Calculated properties

Hf2SnGeO8 (I-4m2), +2.25% shear strain between [110] and [001] by PBEsol → E(ε) − E(0) 1.261 meV/atom, σ$_{shear}$ 1.478 GPa